{"compound": "Ta6W5Sn2", "space_group": "P4/mmm", "system": "compare: mixture", "method": "DFT-LDA", "computed band gap in LDA [eV]": 0.00}
{"compound": "manganese bromide", "space_group": "P-3m1", "method": "r2SCAN+rVV10", "density [g/cm³]": 4.48, "cohesive energy [eV/atom]": 3.35, "expt.": "density 4.385 g/cm³ (CdI2 type, 298 K, pycnometry in toluene), cohesive energy 3.09 eV per atom (heats of formation)"}